First-principles data

transition-state theory on optB88-vdW//r2SCAN+rVV10 (no better than guessing on published processes) predicts that the initial uptake of bis(acetylacetonato)dicarbonylruthenium with no inhibitor on bare Ru(0001) versus amorphous SiO2 with 4.1 OH per nm² (precursor at 10 Pa) (remark: r2SCAN+rVV10 missed its lab check on sticking probabilities; first steps on ideal surfaces, not a film's selectivity; one patch of a glass that a learned potential made; the slab has a lower form; this approach missed its lab check on selectivity; uptake on Ru(0001) may be too high; uptake on SiO2 is rough) has a log10[uptake rate on Ru(0001) / uptake rate on SiO2] at 250 °C of 9.8 and a log10[uptake rate on Ru(0001) / uptake rate on SiO2] at 350 °C of 8.8.